When NaBN2H6 in P2_1/c, no. 14 is calculated with r²SCAN, the r2SCAN gap without the coupling is 4.88 eV. When C10H9Br4N3Pt in P2_1/m, no. 11 is calculated with r²SCAN, the r2SCAN gap without the coupling is 1.28 eV. We ran r²SCAN on MgInSb in Pnma and found that its r2SCAN gap without the coupling is 0.31 eV. We ran r²SCAN on Mg2HgSe3 in Cc, no. 9 and found that its r2SCAN gap without the coupling is 1.77 eV. We ran r²SCAN on C2H3ClOS in Pnma and found that its r2SCAN gap without the coupling is 4.19 eV. When BaY3F11 in Pmma, no. 51 is calculated with r²SCAN, the r2SCAN gap without the coupling is 6.53 eV. When Na3Ga2RhO6 in C2/m, no. 12 is calculated with r²SCAN, the r2SCAN gap without the coupling is 2.71 eV. We ran r²SCAN on NaLiAl2Te4 in I-4, no. 82 and found that its r2SCAN gap without the coupling is 2.86 eV. When C6H26N4O10S2 in P-1, no. 2 is calculated with r²SCAN, the r2SCAN gap without the coupling is 6.25 eV. We ran r²SCAN on chloraluminite (AlCl3·6H2O) and found that its r2SCAN gap without the coupling is 5.81 eV. We ran r²SCAN on Na3MoO4F in Pnma, no. 62 and found that its r2SCAN gap without the coupling is 4.99 eV. When Rb2BO2(OH) in Pnma is calculated with r²SCAN, the r2SCAN gap without the coupling is 3.84 eV. We ran r²SCAN on Cs3ScF6 in P4/mnc, no. 128 and found that its r2SCAN gap without the coupling is 7.23 eV. We ran r²SCAN on RbSr(BH4)3 in Pna2_1, no. 33 and found that its r2SCAN gap without the coupling is 6.35 eV. We ran r²SCAN on Li2AlO(BO3) in P2_1/c, no. 14 and found that its r2SCAN gap without the coupling is 5.67 eV. We ran r²SCAN on Ba3P2S8 in R-3m, no. 166 and found that its r2SCAN gap without the coupling is 2.06 eV.